Calculated properties

formula & symmetry & theory & result \\
\hline
Al(OH)2At·2H2O & C2/c & r²SCAN+rVV10 & distance between the nearest oxygen and hydrogen atoms 0.96 Å; distance between the nearest aluminum and oxygen atoms 1.85 Å; distance between the nearest hydrogen and astatine atoms 2.57 Å \\
lanthanum manganese copper silicide (LaMnCuSi2) & I-4m2 & r2SCAN & mean interband ε″ (800–2500 nm) 19 \\
cobalt ruthenium oxide (CoRuO4) & Pnc2 & r²SCAN+U & formation energy per atom -1.12 eV per atom \\
lanthanum selenide (LaSe2) & P4bm & r²SCAN with spin–orbit coupling & hole-band spin splitting 6 meV; spin-orbit-induced spin splitting in the conduction band 0.00 meV \\
MnCuAu2 intermetallic & I4/mmm & r2SCAN & magnitude of the Cu quadrupole coupling constant 4.44 MHz; highest nuclear quadrupole resonance frequency of copper 2.22 MHz \\
cesium silver protactinium sulfide (CsAgPaS3) & Cmcm & r²SCAN+rVV10 & average Bader volume of Cs 36.4 Å³; average Bader volume of Ag 19.5 Å³; average Bader volume of Pa 20.2 Å³; average Bader volume of S 30.0 Å³ \\
BaNi3Ge2 & P63/mmc & r2SCAN & density of electronic states at εF 0.54 per eV per atom \\
SrPd2Ga2 intermetallic & I4/mmm & r2SCAN & cell volume per atom 20.3 A^3/atom \\
cobalt vanadium telluride (Co2VTe6) & C2/m & r²SCAN+rVV10 & (ρλ)_max (worst transport axis) 61.3 ×10⁻¹⁶ Ω m² \\
Sr6ScCr(BO3)6 & R-3 & r²SCAN+U & C15 10.5 GPa \\
Sc3Zn2Al3 intermetallic & Cmcm & r2SCAN & net spin moment 0.10 μ_B/atom \\
RbAg3SeS & C2/m & r2SCAN & me* 0.21 m_0 \\